We ran PBE on monoclinic Fe3CoNi2 in C2/m, No. 12 and found that its lattice constant a is 7.842 Å, its lattice constant b is 3.612 Å, its lattice constant c is 5.004 Å, its density is 8.415 g/cm³, its mean distance to the nearest neighbour is 2.495 Å and its β of the conventional cell is 106.8 °.